DFT results

[HSE06 at r2SCAN's lattice] quartz (silicon dioxide) (P3221), B_{i}, charge +3, C2 symmetry: interatomic distance d_B–O from the defect B, averaged over 4 adjacent O atoms = 1.506 Å
[HSE06 at r2SCAN's lattice] HfSiO4 (I41/amd), B on Si's site, charge -1, D2d symmetry: interatomic distance d_B–O from the defect B, averaged over 4 adjacent O atoms = 1.508 Å